Relaxed structures from a DFT study of Sn on S's site in Zn4SeS3 (P-43m)

They can include metastable forms and reference structures, such as a clean host or a free molecule. Learned potentials proposed many of the starting structures, and made any amorphous part.

A periodic cell (S35Se12SnZn48, charge +2), relaxed in r2SCAN:
96
Lattice="5.4591 10.9182 5.4591 5.4591 5.4591 -10.9182 -5.4591 10.9182 -5.4591" pbc="T T T"
S 2.752 10.926 -13.613
S 0.001 13.663 -13.646
Zn 1.388 14.986 -12.336
Zn 1.928 20.513 -12.264
Zn 4.053 12.277 -12.226
Se -0.034 16.573 -11.092
S 2.727 13.688 -10.914
Se 5.463 10.783 -10.753
S 2.909 19.069 -10.842
Se 5.487 5.639 -10.74
Zn 3.624 9.627 -9.602
Zn 1.31 12.414 -9.574
Zn -1.447 15.061 -9.593
Zn 4.101 14.991 -9.524
Zn 1.411 17.82 -9.533
Zn 4.16 20.473 -9.462
S -0.014 13.781 -8.254
S -2.717 10.984 -8.167
S 2.573 11.021 -8.164
S 5.489 13.65 -8.191
S 2.735 16.397 -8.246
S 0.016 19.121 -8.204
S 5.489 19.086 -8.187
S 2.726 21.842 -8.227
Sn 5.454 8.263 -8.097
Zn 4.077 12.317 -6.909
Zn -1.329 12.381 -6.929
Zn 1.453 15.006 -6.88
Zn 6.879 15.003 -6.859
Zn 4.034 17.792 -6.884
Zn 1.412 20.46 -6.864
Zn 6.801 20.476 -6.895
Zn 4.027 23.252 -6.886
Zn 3.555 6.751 -6.771
Zn 1.291 9.557 -6.847
Se 5.493 10.732 -5.675
S 2.748 13.623 -5.499
S -2.605 13.741 -5.495
S 8.215 13.668 -5.467
Se 0.102 16.438 -5.468
Se 5.402 16.354 -5.504
S 2.745 19.143 -5.473
S 8.071 19.072 -5.517
Se 5.421 21.869 -5.477
S -2.713 8.225 -5.421
S 2.574 8.235 -5.386
Se -0.037 10.963 -5.438
Zn 4.081 9.49 -4.083
Zn -3.601 12.237 -4.13
Zn 1.44 12.316 -4.074
Zn 6.876 12.272 -4.143
Zn -1.246 15.029 -4.075
Zn 4.031 14.968 -4.078
Zn 6.725 17.772 -4.098
Zn 4.04 20.474 -4.057
Zn 1.317 6.803 -4.003
Zn -1.314 9.458 -4.025
Zn 9.526 14.991 -4.035
Zn 1.45 17.844 -4.022
S 2.761 10.892 -2.767
S 5.418 13.556 -2.823
S 8.021 16.307 -2.8
S -2.535 16.492 -2.765
S 0.004 2.753 -2.723
S 2.726 5.478 -2.712
S 0.07 13.661 -2.73
S 2.742 16.383 -2.731
S 5.415 19.128 -2.728
S 0.093 19.22 -2.671
S 0.017 8.133 -2.632
S -2.585 10.873 -2.65
Zn 1.396 4.053 -1.406
Zn 4.103 6.862 -1.393
Zn 1.474 9.495 -1.394
Zn -1.239 12.308 -1.367
Zn 4.056 12.28 -1.403
Zn 6.734 14.881 -1.436
Zn 1.445 14.987 -1.382
Zn 4.031 17.787 -1.392
Zn -1.263 17.882 -1.36
Zn 1.454 20.555 -1.301
S 2.78 8.172 0.023
Se 0.1 10.887 0.024
Se 5.484 10.936 0
S 2.756 13.635 -0.005
S 8.172 13.684 -0.035
Se 0.059 16.399 0.017
Se 5.428 16.358 -0.018
Zn 1.433 6.876 1.419
Zn 4.107 9.536 1.414
Zn 1.458 12.314 1.416
Zn 6.867 12.347 1.4
Zn 4.04 14.976 1.4
Zn 1.432 17.793 1.426
S 2.784 10.923 2.762
Zn 4.082 12.353 4.064

A periodic cell (S35Se12SnZn48, charge +4), relaxed in r2SCAN:
96
Lattice="5.4591 10.9182 5.4591 5.4591 5.4591 -10.9182 -5.4591 10.9182 -5.4591" pbc="T T T"
Zn 1.4 14.937 -12.335
Zn 2.85 21.497 -11.286
Se 0.033 16.402 -10.951
S 2.693 19.123 -11.008
Se 0.009 10.902 -10.908
S 2.734 13.637 -10.935
Se 5.423 21.823 -10.932
Zn 3.674 9.849 -9.86
Zn 4.047 14.989 -9.561
Zn 1.373 12.361 -9.529
Zn 6.818 12.408 -9.544
Zn -1.398 14.971 -9.527
Zn 6.891 23.275 -9.466
Zn 1.364 17.765 -9.448
Zn 4.234 20.463 -9.238
S 8.144 10.843 -8.186
S -2.719 10.936 -8.192
S 0.01 13.68 -8.203
S 5.45 13.675 -8.203
S 2.738 16.383 -8.213
S 5.51 19.005 -8.155
S -0.004 19.097 -8.17
S 2.726 21.832 -8.171
S 8.175 21.812 -8.199
S 5.444 24.55 -8.179
S 2.706 10.942 -8.149
Sn 6.375 8.995 -7.397
Zn 1.336 9.514 -6.868
Zn -1.35 12.316 -6.913
Zn 4.078 12.367 -6.883
Zn 1.423 14.978 -6.869
Zn 6.825 15.027 -6.907
Zn 6.839 20.428 -6.87
Zn 4.03 17.739 -6.829
Zn 1.365 20.409 -6.823
Zn 4.074 23.248 -6.802
Zn 3.649 6.503 -6.551
Se 5.555 10.839 -5.55
S 2.725 2.736 -5.462
Se -0.02 10.914 -5.46
S 2.743 13.627 -5.476
S -2.687 13.683 -5.491
S 8.178 13.678 -5.467
Se 0.028 16.383 -5.464
Se 5.446 16.355 -5.456
Se 10.876 16.388 -5.459
S 2.737 19.112 -5.474
S 8.15 19.061 -5.474
S 2.705 8.226 -5.449
Zn -3.691 11.989 -4.397
Zn -1.368 9.458 -4.082
Zn 1.432 12.273 -4.098
Zn -1.298 14.947 -4.093
Zn 4.036 14.971 -4.074
Zn 1.462 17.749 -4.083
Zn 6.77 17.792 -4.052
Zn 4.042 20.436 -4.063
Zn 1.364 6.835 -4.045
Zn 4.08 9.487 -4.024
Zn 6.889 12.384 -3.991
Zn 9.543 14.977 -4.009
S 2.752 10.896 -2.757
S 0.045 13.629 -2.762
S 5.42 13.609 -2.759
S 8.105 16.331 -2.772
S 0.073 19.17 -2.812
S 2.736 5.457 -2.746
S 0.004 8.168 -2.727
S -2.686 10.889 -2.707
S 2.732 16.364 -2.721
S 5.423 19.111 -2.721
Zn 1.402 4.047 -1.459
Zn 4.054 6.822 -1.394
Zn -1.411 6.855 -1.431
Zn 1.411 9.502 -1.427
Zn -1.297 12.298 -1.448
Zn 4.038 12.288 -1.395
Zn 1.438 14.929 -1.448
Zn 6.795 14.908 -1.395
Zn 4.044 17.765 -1.394
Zn 1.427 20.474 -1.408
Zn -1.197 18.089 -1.349
Se 0.038 5.446 0.002
S 2.739 8.175 -0.009
Se 0.02 10.907 -0.013
Se 5.473 10.939 -0.007
S 2.731 13.65 -0.012
Se 5.455 16.37 -0.017
S 2.702 19.098 -0.007
Zn 4.052 9.546 1.346
Zn 1.454 12.278 1.359
Zn 6.869 12.322 1.408
Zn 4.059 14.975 1.38
S 2.754 10.908 2.724
S 5.456 13.655 2.714
Zn 4.064 12.342 4.01

A periodic cell (S35Se12SnZn48, charge -1, atomic moments summing to 0.6 μB), relaxed in r2SCAN:
96
Lattice="5.4591 10.9182 5.4591 5.4591 5.4591 -10.9182 -5.4591 10.9182 -5.4591" pbc="T T T"
S 0.004 13.665 -13.646
Zn 4.03 12.338 -12.329
Zn 1.394 15.025 -12.325
Zn 1.577 20.394 -12.199
Se -0.006 10.934 -10.928
S 2.718 13.671 -10.934
Se -0.028 16.346 -10.879
S 2.841 19.057 -10.804
Zn 3.918 9.494 -9.657
Zn 1.399 12.346 -9.537
Zn 6.848 12.272 -9.516
Zn -1.414 14.957 -9.493
Zn 4.062 14.955 -9.522
Zn 1.397 17.74 -9.517
Zn 6.863 17.761 -9.506
Zn 4.099 20.45 -9.469
Sn 5.44 8.183 -8.184
S 2.689 10.947 -8.215
S 0.02 13.648 -8.203
S 5.457 13.625 -8.19
S 2.739 16.346 -8.179
S 0.003 19.099 -8.198
S 5.456 19.08 -8.183
S 2.736 21.855 -8.177
S 8.167 21.85 -8.206
Zn 1.405 9.52 -6.881
Zn -1.35 12.292 -6.918
Zn 4.07 12.268 -6.865
Zn 1.407 14.951 -6.856
Zn 6.85 14.954 -6.865
Zn 4.061 17.744 -6.858
Zn 1.393 20.435 -6.878
Zn 6.814 20.456 -6.906
Zn 4.06 23.268 -6.853
Zn 3.913 6.878 -6.713
S -2.61 13.691 -5.575
S 8.081 19.066 -5.574
Se -5.427 10.912 -5.466
Se 0.004 10.916 -5.469
S 2.733 13.615 -5.461
Se 5.451 16.346 -5.458
Se 0.025 16.38 -5.47
S 2.734 19.103 -5.481
Se 5.493 10.92 -5.436
S 8.198 13.665 -5.445
S 2.603 8.213 -5.345
Zn -3.874 12.365 -4.172
Zn -1.381 9.498 -4.081
Zn 4.056 9.519 -4.071
Zn 1.393 12.307 -4.054
Zn -1.39 15 -4.055
Zn 4.042 14.954 -4.068
Zn 1.419 17.772 -4.07
Zn 6.864 17.755 -4.059
Zn 4.067 20.425 -4.087
Zn 1.332 6.833 -3.998
Zn 6.853 12.342 -4.043
Zn 9.523 15.017 -4.04
S 0.019 19.105 -2.758
S 2.717 5.455 -2.726
S -0.027 8.198 -2.707
S -2.679 10.886 -2.749
S 2.716 10.911 -2.717
S -0.006 13.642 -2.724
S 5.421 13.634 -2.712
S 8.133 16.338 -2.701
S -2.677 16.413 -2.711
S 2.726 16.364 -2.733
S 5.457 19.098 -2.744
S 2.741 21.817 -2.749
Zn 1.375 4.058 -1.396
Zn 4.066 6.842 -1.412
Zn 1.399 9.495 -1.39
Zn -1.391 12.283 -1.394
Zn 4.033 12.3 -1.387
Zn 1.382 14.974 -1.4
Zn 6.822 14.951 -1.389
Zn -1.379 17.816 -1.398
Zn 4.063 17.765 -1.416
Zn 1.392 20.429 -1.422
Se -0.034 5.486 -0.038
S 2.73 8.158 -0.001
Se 0.017 10.895 0.014
Se 5.456 10.909 -0.001
S 2.709 13.641 0.005
S 8.168 13.642 0.013
Se 0.002 16.389 0.002
Se 5.432 16.362 0.01
S 2.735 19.104 -0.026
Zn 4.051 9.498 1.382
Zn 6.855 12.305 1.411
Zn 4.032 14.968 1.403
Zn 1.396 17.805 1.386
S 2.728 10.885 2.721
S 5.444 13.636 2.725
Zn 4.062 12.284 4.062

A periodic cell (S35Se12SnZn48, charge +1, atomic moments summing to 0.6 μB), relaxed in r2SCAN:
96
Lattice="5.4591 10.9182 5.4591 5.4591 5.4591 -10.9182 -5.4591 10.9182 -5.4591" pbc="T T T"
S 2.736 10.907 -13.628
S -0.002 13.655 -13.649
Zn 1.394 14.985 -12.345
Zn 4.038 12.238 -12.228
Zn 1.714 20.547 -12.207
Se -0.038 16.557 -11.097
S 2.709 13.658 -10.921
Se 5.437 10.753 -10.75
S 2.86 19.098 -10.848
Zn 1.328 12.379 -9.55
Zn -1.429 15.059 -9.606
Zn 3.652 9.516 -9.52
Zn 6.871 12.299 -9.49
Zn 4.058 14.974 -9.531
Zn 1.402 17.816 -9.546
Zn 4.125 20.471 -9.459
S -0.024 13.749 -8.261
Sn 5.561 8.192 -8.187
S -2.713 10.93 -8.2
S 2.601 11 -8.15
S 5.453 13.634 -8.205
S 2.705 16.38 -8.237
S 5.468 19.083 -8.182
S 2.726 21.845 -8.189
Zn -1.347 12.339 -6.944
Zn 4.076 12.314 -6.862
Zn 1.416 14.987 -6.878
Zn 6.852 14.963 -6.882
Zn 4.029 17.772 -6.891
Zn 1.394 20.442 -6.869
Zn 6.809 20.45 -6.888
Zn 4.042 23.248 -6.871
Zn 3.612 6.819 -6.841
Zn 1.309 9.546 -6.844
S -2.719 8.188 -5.46
Se 5.499 10.902 -5.491
S 2.719 13.629 -5.48
S -2.628 13.672 -5.519
S 8.194 13.659 -5.467
Se 5.402 16.338 -5.511
Se 0.043 16.389 -5.468
S 8.081 19.042 -5.532
S 2.728 19.109 -5.483
Se 5.436 21.846 -5.472
S 2.611 8.241 -5.388
Se -5.43 10.937 -5.433
Se -0.042 10.942 -5.444
Zn -3.75 12.178 -4.178
Zn -1.34 9.43 -4.053
Zn 4.09 9.533 -4.062
Zn 1.405 12.308 -4.059
Zn 6.87 12.325 -4.06
Zn -1.335 14.99 -4.064
Zn 4.034 14.961 -4.073
Zn 9.529 14.972 -4.07
Zn 6.744 17.749 -4.106
Zn 1.424 17.787 -4.059
Zn 4.042 20.431 -4.084
Zn 1.337 6.817 -4.014
S 5.411 13.607 -2.753
S 8.051 16.299 -2.803
S 2.718 5.458 -2.721
S 5.457 8.186 -2.741
S -2.61 10.843 -2.702
S 2.722 10.892 -2.735
S 0.028 13.654 -2.721
S 2.729 16.369 -2.736
S -2.6 16.454 -2.734
S 0.052 19.145 -2.736
S 5.429 19.108 -2.739
S -0.01 8.111 -2.646
Zn 1.389 4.03 -1.395
Zn 4.08 6.844 -1.399
Zn 1.418 9.48 -1.389
Zn -1.322 12.301 -1.382
Zn 4.035 12.289 -1.391
Zn 6.766 14.914 -1.404
Zn 1.41 14.993 -1.384
Zn 4.039 17.766 -1.407
Zn -1.317 17.852 -1.378
Zn 1.429 20.461 -1.397
S 2.735 8.149 0.009
Se 0.044 10.89 0.019
Se 5.463 10.917 0.001
S 2.724 13.637 0.001
S 8.177 13.667 -0.021
Se 0.028 16.401 0.02
Se 5.43 16.362 -0.002
Zn 4.066 9.502 1.389
Zn 1.42 12.308 1.416
Zn 6.868 12.319 1.401
Zn 4.039 14.959 1.398
Zn 1.425 17.788 1.416
S 2.745 10.895 2.731
S 5.456 13.64 2.73
Zn 4.075 12.29 4.047

A periodic cell (S35Se12SnZn48, charge +3, atomic moments summing to 0.6 μB), relaxed in r2SCAN with forces of up to 0.11 eV/Å left:
96
Lattice="5.4591 10.9182 5.4591 5.4591 5.4591 -10.9182 -5.4591 10.9182 -5.4591" pbc="T T T"
Se 0.036 16.435 -16.334
S 2.648 21.674 -13.699
Zn 1.444 14.91 -12.37
Zn 2.454 21.375 -11.374
S 2.641 19.047 -11.112
Se 0.045 16.363 -10.99
Se 5.395 21.802 -10.964
Se 0.017 10.906 -10.922
S 2.761 13.615 -10.945
Zn 3.691 9.826 -9.839
Zn 4.062 14.973 -9.564
Zn 1.392 12.354 -9.54
Zn 6.822 12.352 -9.542
Zn -1.384 14.948 -9.54
Zn 1.364 17.752 -9.499
Zn 4.186 20.495 -9.321
S 2.726 10.953 -8.155
S 0.036 13.673 -8.219
S 5.487 13.676 -8.207
S 2.738 16.376 -8.237
S 5.468 19.041 -8.185
S 0.018 19.079 -8.181
S 2.712 21.843 -8.182
S 5.459 24.538 -8.203
Sn 6.375 8.634 -7.732
Zn 1.381 9.491 -6.892
Zn -1.322 12.274 -6.945
Zn 4.123 12.363 -6.882
Zn 1.436 14.982 -6.87
Zn 6.87 15.022 -6.874
Zn 6.841 20.426 -6.891
Zn 4.024 17.745 -6.848
Zn 1.383 20.41 -6.836
Zn 4.082 23.24 -6.833
Zn 3.702 6.552 -6.582
S -2.626 13.645 -5.563
Se 0.011 5.484 -5.457
Se 0.012 10.882 -5.488
S 2.754 13.626 -5.484
Se 0.036 16.384 -5.463
Se 5.44 16.362 -5.468
S 2.733 19.102 -5.464
S 8.159 19.062 -5.492
S 2.739 24.566 -5.477
S 2.738 8.231 -5.445
Se 5.547 10.942 -5.449
S 8.181 13.67 -5.449
Zn -3.746 12.191 -4.184
Zn -1.333 9.415 -4.118
Zn 1.443 12.26 -4.112
Zn -1.295 14.907 -4.131
Zn 4.03 14.975 -4.07
Zn 9.576 14.985 -4.056
Zn 1.425 17.772 -4.055
Zn 6.799 17.77 -4.068
Zn 4.054 20.427 -4.075
Zn 1.418 6.846 -4.038
Zn 4.131 9.505 -4.03
Zn 6.813 12.425 -3.96
S 2.767 5.448 -2.761
S 2.76 10.892 -2.754
S 0.051 13.608 -2.775
S 8.147 16.339 -2.776
S 0.018 19.147 -2.762
S 2.739 21.833 -2.756
S 0.037 8.147 -2.726
S -2.621 10.805 -2.743
S 5.41 13.684 -2.69
S 2.721 16.372 -2.724
S 5.45 19.096 -2.744
Zn 1.453 4.017 -1.473
Zn -1.279 12.235 -1.483
Zn -1.384 6.83 -1.445
Zn 4.065 6.82 -1.397
Zn 1.429 9.493 -1.42
Zn 4.031 12.301 -1.395
Zn 1.419 14.935 -1.443
Zn 6.821 14.957 -1.367
Zn 4.057 17.76 -1.418
Zn -1.303 17.963 -1.377
Zn 1.423 20.475 -1.394
Se 0.052 5.4 -0.022
S 2.743 8.153 0
Se 0.046 10.902 -0.002
Se 5.465 10.926 -0.015
S 2.728 13.661 -0.006
S 2.708 19.073 -0.027
Zn 4.048 9.539 1.359
Zn 1.455 12.294 1.383
Zn 6.873 12.311 1.385
Zn 4.072 14.981 1.369
Zn 1.41 17.772 1.401
S 2.769 10.929 2.741
S 5.478 13.659 2.692
S 2.72 16.353 2.706
Zn 4.123 12.343 4.028

A periodic cell (S35Se12SnZn48, charge +2), relaxed in r2SCAN:
96
Lattice="5.4591 10.9182 5.4591 5.4591 5.4591 -10.9182 -5.4591 10.9182 -5.4591" pbc="T T T"
S 0 13.661 -13.652
S 2.733 10.909 -13.632
Zn 4.04 12.247 -12.254
Zn 1.398 14.97 -12.342
Zn 1.835 20.519 -12.238
Se -0.026 16.558 -11.102
S 2.737 13.665 -10.924
S 2.875 19.064 -10.864
Se 5.464 10.77 -10.77
Se 5.497 5.696 -10.7
Zn 3.633 9.599 -9.598
Zn 1.331 12.398 -9.575
Zn -1.43 15.045 -9.603
Zn 4.092 14.985 -9.527
Zn 1.396 17.818 -9.53
Zn 4.135 20.471 -9.48
Sn 5.476 8.117 -8.274
S 0.008 13.77 -8.261
S -2.717 10.973 -8.173
S 2.597 11.008 -8.169
S 5.48 13.647 -8.194
S 2.727 16.39 -8.248
S 0.01 19.116 -8.196
S 5.467 19.084 -8.201
S 2.724 21.841 -8.225
Zn 1.311 9.546 -6.863
Zn 4.075 12.323 -6.895
Zn -1.307 12.362 -6.946
Zn 1.446 15.008 -6.868
Zn 6.874 15.001 -6.864
Zn 4.029 17.788 -6.886
Zn 1.415 20.455 -6.862
Zn 6.774 20.478 -6.907
Zn 4.029 23.25 -6.883
Zn 3.567 6.739 -6.773
Se 5.486 10.771 -5.624
S 2.735 13.618 -5.487
S -2.571 13.732 -5.53
S 8.212 13.671 -5.469
Se 5.393 16.346 -5.509
Se 0.094 16.434 -5.456
S 2.741 19.136 -5.468
S 8.043 19.081 -5.534
Se 5.419 21.867 -5.47
S -2.709 8.216 -5.422
S 2.597 8.231 -5.402
Se -0.026 10.944 -5.441
Zn 4.079 9.49 -4.075
Zn -3.487 12.232 -4.12
Zn 1.427 12.306 -4.061
Zn 6.868 12.277 -4.136
Zn -1.256 15.02 -4.069
Zn 4.027 14.963 -4.076
Zn 6.73 17.761 -4.11
Zn 4.043 20.457 -4.059
Zn 1.352 6.793 -4.01
Zn -1.28 9.418 -4.023
Zn 9.529 14.992 -4.046
Zn 1.444 17.844 -4.015
S 2.748 10.883 -2.761
S 5.414 13.56 -2.812
S 8.024 16.3 -2.803
S -2.577 16.453 -2.762
S 0.012 2.749 -2.733
S 2.757 5.473 -2.724
S 0.056 13.65 -2.722
S 2.741 16.382 -2.73
S 5.425 19.116 -2.738
S 0.081 19.216 -2.652
S 0.039 8.1 -2.632
S -2.54 10.827 -2.647
Zn 1.409 4.054 -1.426
Zn 4.103 6.864 -1.377
Zn 1.472 9.485 -1.382
Zn -1.243 12.297 -1.351
Zn 4.053 12.272 -1.407
Zn 6.731 14.88 -1.433
Zn 1.443 14.98 -1.385
Zn 4.035 17.785 -1.405
Zn -1.302 17.857 -1.374
Zn 1.463 20.553 -1.298
S 2.776 8.166 0.032
Se 0.103 10.877 0.033
Se 5.479 10.925 0
S 2.755 13.629 -0.008
S 8.166 13.677 -0.031
Se 0.045 16.393 0.003
Se 5.435 16.366 -0.017
Zn 1.422 6.866 1.418
Zn 4.106 9.528 1.42
Zn 1.456 12.315 1.421
Zn 6.867 12.334 1.396
Zn 4.044 14.971 1.388
Zn 1.423 17.787 1.414
S 2.788 10.925 2.765
Zn 4.069 12.372 4.061

A periodic cell (S35Se12SnZn48, charge +2), relaxed in r2SCAN:
96
Lattice="5.4591 10.9182 5.4591 5.4591 5.4591 -10.9182 -5.4591 10.9182 -5.4591" pbc="T T T"
S 2.753 10.923 -13.615
S 0.001 13.654 -13.646
Zn 1.393 14.975 -12.344
Zn 4.047 12.273 -12.22
Zn 1.897 20.517 -12.234
Se -0.025 16.556 -11.087
S 2.72 13.683 -10.91
S 2.89 19.066 -10.83
Se 5.485 5.627 -10.732
Se 5.454 10.778 -10.75
Zn 3.62 9.594 -9.585
Zn 1.308 12.405 -9.567
Zn -1.442 15.058 -9.592
Zn 6.871 12.33 -9.485
Zn 4.073 15.002 -9.511
Zn 1.389 17.826 -9.52
Zn 4.145 20.47 -9.455
S -2.712 10.97 -8.168
S 2.577 11.021 -8.164
S 5.467 13.652 -8.187
S -0.02 13.776 -8.247
S 2.713 16.399 -8.237
S 5.478 19.086 -8.18
S 2.716 21.841 -8.221
Sn 5.468 8.254 -8.147
Zn 1.287 9.563 -6.854
Zn 4.051 12.329 -6.893
Zn -1.326 12.369 -6.928
Zn 1.428 15.01 -6.869
Zn 6.868 14.989 -6.858
Zn 4.031 17.786 -6.882
Zn 1.404 20.461 -6.856
Zn 6.803 20.477 -6.905
Zn 4.026 23.248 -6.881
Zn 3.565 6.716 -6.746
Se 5.476 10.749 -5.652
S 2.724 13.627 -5.487
S -2.601 13.737 -5.496
S 8.207 13.66 -5.461
Se 5.398 16.347 -5.501
Se 0.081 16.438 -5.456
S 2.735 19.13 -5.472
S 8.059 19.069 -5.528
Se 5.422 21.864 -5.476
S -2.713 8.221 -5.422
S 2.58 8.235 -5.401
Se -0.036 10.957 -5.427
Zn -3.573 12.204 -4.155
Zn 4.066 9.496 -4.074
Zn 1.423 12.313 -4.054
Zn 6.859 12.258 -4.148
Zn -1.26 15.029 -4.058
Zn 4.029 14.962 -4.075
Zn 6.73 17.769 -4.102
Zn 4.034 20.455 -4.068
Zn 1.327 6.799 -4.007
Zn -1.304 9.436 -4.022
Zn 9.525 14.971 -4.031
Zn 1.446 17.833 -4.017
S 2.743 10.885 -2.752
S 5.413 13.55 -2.817
S 8.029 16.304 -2.799
S 0.004 2.745 -2.722
S 2.728 5.473 -2.708
S 5.458 8.206 -2.732
S 0.055 13.658 -2.716
S 2.739 16.374 -2.725
S -2.556 16.487 -2.748
S 5.416 19.12 -2.731
S 0.087 19.207 -2.665
S 0.019 8.12 -2.629
S -2.578 10.86 -2.648
Zn 1.386 4.051 -1.406
Zn 4.085 6.864 -1.38
Zn 1.452 9.497 -1.376
Zn 4.054 12.271 -1.399
Zn 6.735 14.875 -1.433
Zn 1.444 14.976 -1.37
Zn 4.029 17.783 -1.398
Zn -1.252 12.303 -1.347
Zn -1.269 17.863 -1.346
Zn 1.448 20.545 -1.307
S 2.761 8.169 0.038
Se 0.09 10.891 0.048
Se 5.471 10.924 0.014
S 2.753 13.626 0.007
S 8.17 13.68 -0.03
Se 0.055 16.388 0.028
Se 5.432 16.358 -0.018
Zn 4.093 9.518 1.431
Zn 1.462 12.313 1.447
Zn 6.869 12.334 1.404
Zn 4.04 14.976 1.398
Zn 1.435 17.788 1.423
S 2.783 10.917 2.779
Zn 4.085 12.348 4.073

A periodic cell (S17Se6SnZn24, charge +4), relaxed in r2SCAN:
48
Lattice="-5.4591 -5.4591 5.4591 -5.4591 5.4591 5.4591 -5.4591 0 -10.9182" pbc="T T T"
Zn -7.281 0.856 -6.532
S -8.131 -2.688 -5.495
Se -10.86 -0.014 -5.495
Se -5.384 0.009 -5.502
S -8.189 2.766 -5.536
Zn -9.145 -4.374 -4.406
Zn -6.728 -1.437 -4.081
Zn -9.604 1.329 -3.965
S -8.075 0.04 -2.834
S -2.718 -0.036 -2.78
S -10.885 2.776 -2.785
S -13.613 -0.067 -2.684
Sn -11.826 -1.853 -1.875
Zn -12.269 1.547 -1.469
Zn -4.024 -1.396 -1.43
Zn -6.762 1.436 -1.424
Zn -9.489 4.038 -1.431
Zn -8.872 -0.999 -1.031
Se -10.908 -0.041 -0.079
Se -5.454 -0.037 -0.051
S -8.168 2.703 -0.075
S -8.091 -2.79 0.011
Zn -4.129 1.394 1.349
Zn -6.877 4.057 1.339
Zn -9.465 -4.067 1.402
Zn -6.774 -1.415 1.409
Zn -12.288 -1.436 1.509
Zn -9.337 1.503 1.488
S -2.822 -0.079 2.647
S -10.869 -2.755 2.667
S -5.46 -2.795 2.723
S -13.601 -0.008 2.735
S -8.144 -0.038 2.696
S -10.867 2.696 2.702
S -5.497 2.709 2.657
Zn -6.883 -4.101 3.982
Zn -4.102 -1.497 4.001
Zn -9.532 -1.406 3.965
Zn -12.222 1.384 4.035
Zn -6.836 1.398 4.003
Zn -4.292 4.051 4.026
S -8.254 -2.804 5.361
Se -10.885 -0.057 5.423
S -8.146 2.709 5.412
Se -5.508 -5.416 5.484
Zn -7.338 -1.009 6.276
Zn -9.65 1.539 6.665
Zn -6.874 4.031 6.822

A periodic cell (S17Se6SnZn24, charge +4), relaxed in r2SCAN with forces of up to 0.11 eV/Å left:
48
Lattice="-5.4591 -5.4591 5.4591 -5.4591 5.4591 5.4591 -5.4591 0 -10.9182" pbc="T T T"
Zn -7.483 0.95 -6.563
S -8.107 -2.702 -5.554
Se -5.45 0.116 -5.575
Se -10.903 -0.041 -5.459
S -8.236 2.786 -5.497
Zn -9.169 -4.369 -4.482
Zn -6.83 -1.415 -4.085
Zn -9.607 1.444 -4.055
Zn -4.088 1.345 -3.918
S -8.097 0.105 -2.856
S -10.933 2.769 -2.766
S -2.769 -0.048 -2.731
Sn -10.51 -2.631 -1.483
Zn -12.277 1.394 -1.53
Zn -6.79 1.575 -1.471
Zn -9.529 4.054 -1.473
Zn -4.078 -1.436 -1.395
Zn -8.438 -0.56 -0.742
Se -10.852 -0.144 -0.16
S -8.262 -2.783 -0.104
Se -5.569 -0.023 -0.074
S -8.233 2.743 -0.059
Se -0.077 0.011 -0.003
Zn -12.316 -1.429 1.421
Zn -9.467 1.443 1.424
Zn -4.194 1.421 1.371
Zn -6.904 4.059 1.366
Zn -6.759 -1.318 1.574
S -2.9 -0.095 2.623
S -5.525 -2.819 2.713
S -10.868 -2.654 2.691
S -13.627 -0.001 2.688
S -8.207 0.016 2.736
S -10.917 2.731 2.654
S -5.526 2.732 2.704
Zn -6.935 -4.087 4.032
Zn -4.17 -1.51 4.01
Zn -12.239 1.372 3.974
Zn -4.179 4.075 3.994
Zn -9.54 -1.344 4.072
Zn -6.861 1.417 4.061
S -8.278 -2.782 5.42
S -8.215 2.712 5.443
Se -10.964 0.005 5.453
Zn -7.254 -1.113 6.519
Zn -9.554 1.411 6.813
Zn -6.904 4.023 6.826
S -8.243 0.007 8.2

A periodic cell (S17Se6SnZn24, charge +3, atomic moments summing to 0.6 μB), relaxed in r2SCAN:
48
Lattice="-5.4591 -5.4591 5.4591 -5.4591 5.4591 5.4591 -5.4591 0 -10.9182" pbc="T T T"
Zn -6.854 -1.389 -9.489
Zn -7.206 1.126 -6.582
Se -5.354 0.073 -5.56
S -8.018 -2.685 -5.54
S -8.258 2.774 -5.456
Se -10.953 -5.314 -5.347
Se -10.9 -0.187 -5.271
Zn -9.044 -4.287 -4.311
Zn -6.671 -1.382 -4.112
Zn -9.502 1.436 -4.006
Sn -10.747 -2.216 -3.27
S -8.047 0.033 -2.824
S -10.873 2.77 -2.762
S -2.699 -0.013 -2.736
Zn -12.216 1.415 -1.503
Zn -4.014 -1.403 -1.412
Zn -6.766 1.451 -1.397
Zn -9.445 4.05 -1.444
Zn -8.978 -1.116 -1.111
Se -10.877 -0.078 -0.131
S -8.047 -2.785 0.026
Se -5.442 -0.021 -0.024
S -8.153 2.722 -0.038
Zn -12.234 -1.467 1.35
Zn -9.469 1.394 1.34
Zn -9.448 -4.056 1.407
Zn -6.806 -1.364 1.426
Zn -4.154 1.405 1.423
Zn -6.857 4.039 1.4
S -10.877 -2.752 2.664
S -13.49 -0.054 2.724
S -8.187 -0.008 2.711
S -2.802 -0.018 2.713
S -10.834 2.718 2.679
S -5.495 -2.707 2.761
S -5.489 2.713 2.803
Zn -6.883 -4.047 4.022
Zn -4.051 -1.475 4.035
Zn -9.585 -1.372 3.974
Zn -12.187 1.403 4.025
Zn -6.962 1.424 4.04
Zn -4.176 4.107 4.107
S -8.329 -2.786 5.385
Se -10.893 -0.021 5.475
S -8.166 2.742 5.497
Zn -7.564 -1.071 6.578
Zn -9.609 1.5 6.836
S -8.348 0.13 8.279
